Computed values

With r2SCAN+U, we obtain for FeVO4 (Cmcm) a ΔH_f of -2.07 eV per atom. In the lab, FeVO4 (P-1) shows a formation enthalpy of -277.72 kcal/mol (298 K). Calculations on AlB₈ (Pm) with r2SCAN yield a ΔH_f of -0.01 eV per atom. With r2SCAN+U, we obtain for CuNi₄O₅ (C2/m) a ΔH_f of -1.11 eV per atom. Calculations on Ta3Re2C3 (I4/mmm) with r2SCAN yield a ΔH_f of -0.57 eV per atom. Calculations on Fe₂Ni (Pnma) with r2SCAN yield a ΔH_f of -0.03 eV per atom. Calculations on InAsSe₃ (P6₃mc) with r2SCAN+rVV10 yield a ΔH_f of -0.33 eV per atom. With PBEsol, we obtain for LiFe₂Mo₃N₆ (Cmcm) a ΔH_f of -0.51 eV per atom. With r2SCAN, we obtain for Au2TaF3 (R-3m) a ΔH_f of -1.73 eV per atom. Calculations on In₂SnO₅ (P-1) with r2SCAN+rVV10 yield a ΔH_f of -1.86 eV per atom. Calculations on YTiNb (I4/mmm) with r2SCAN yield a ΔH_f of 0.24 eV per atom. Calculations on CPN₃ (P3) with r2SCAN+rVV10 yield a ΔH_f of -0.01 eV per atom. Calculations on tungsten dioxydiiodide (I4/m) with r2SCAN+D4 yield a ΔH_f of -1.29 eV per atom.